monoclinic Y4Si2PO8Cl [P21/m, No. 11]; r2SCAN; density: 4.48 g/cm³; energy above competing phases: 69 meV/atom; cohesive energy: 6.56 eV/atom